Crystal, Symmetry, Method, Result
Cd4TeSe3, Pmm2, r²SCAN+rVV10, formation energy -0.67 eV per atom
ZnHfO3, R-3, "PBE0, of the electrons alone, at long wavelengths", Δn 0.106; refr. index 2.009